DFT-r2SCAN predicts that W solute at the Σ11 (113)/[1-10] symmetrical tilt grain boundary of bcc Mo (solute on the most highly compressed Mo site, 0.99 nm² of boundary per solute atom) (remark: this method missed its lab check) has an E_seg relative to a substitutional site in bulk Mo (negative if bound) of 0.07 eV.